{"compound": "In2Sb2TeSe5", "system": "two-dimensional crystal", "method": "MACE-MPA-0 (machine-learned potential)", "energy of mixing from InSbTe3 and InSbSe3 as such sheets [meV/atom]": 22.65}
{"compound": "BaSrLiReO6", "space_group": "F-43m", "method": "SevenNet-l3i5 (machine-learned potential)", "volume [Å³/atom]": 13.3}
{"compound": "Sn4SeS3", "space_group": "Pm-3m", "method": "PET-MAD-S 1.6 (machine-learned potential)", "formation energy [eV/atom]": -0.41}
{"compound": "ordered Cd0.5Hg0.5S", "space_group": "R3m", "system": "(11-20) surface plane, 8.3 Å thin film", "method": "Stillinger-Weber (force field)", "surface energy [J/m2]": 0.79}